complex of one oxygen vacancy and 2 hydrogen atoms near the a-Al2O3/a-SiO2 interface, in the amorphous Al2O3, 1.2 Å away from interface 1 by HSE06 (remark: one site in one model; the defect moves or rebonds away from this site; a nearby site is lower; a lower state of another sort isn't counted; not checked against measurements) -> binding energy relative to 2 separated H interstitials 2.1 Å deep in amorphous Al2O3 (positive for binding), with the Fermi level at the a-Al2O3 CBM -1.59 eV